Calculated properties

Within HSE06, N on O's site with added H near the interface of amorphous Al2O3 on amorphous InGaZnO4 (6.5 Å into the amorphous InGaZnO4 from interface 1) (remark: one site in one model; the passivant doesn't stay bonded at the defect; its depth differs with its charge) is found to have a net spin magnetic moment in charge state +5 of 1 μ_B and a max. Hirshfeld spin per atom (N, q = +5) of 0.52 μ_B.
Si_Se in free-standing monolayer GaSe was studied in HSE06 (remark: such sites, shapes and spins missed their lab check), where its net spin magnetic moment (q = +2) equals 0.0 μ_B, its nearest-neighbour Si–Ga distance in charge state +2 equals 2.33 Å, its QB(Si) at q = +2 equals -0.27 e, its net spin magnetic moment (q = +1) equals 1 μ_B, its nearest-neighbour Si–Se distance in charge state +1 equals 2.40 Å and its QB(Si) at q = +1 equals 0.17 e.
an O vacancy with added S near the interface of amorphous HfO2 on amorphous In2O3 (5.4 Å into the amorphous HfO2 from interface 1) was studied in HSE06 (remark: one site in one model), where its net spin magnetic moment in charge state +2 equals 0.00 μ_B, its d(S–O), shortest bond of the S atom, q = +2 equals 1.699 Å and its IAO charge of the S atom, charge state +2 equals 0.07 e.
Within HSE06, interstitial O near the interface of monoclinic HfO2(001) on amorphous SiO2 (0.3 Å into the monoclinic HfO2 from interface 2, bonded to 2 O at charge +2, bonded to 2 Hf + 1 Si at charge -2) (remark: one site in one model) is found to have a net spin magnetic moment in charge state +2 of 0.00 μ_B, a d_min of the O atom (bond to O, q = +2) of 1.413 Å and an IAO charge of the O atom, charge state +2 of 0.01 e.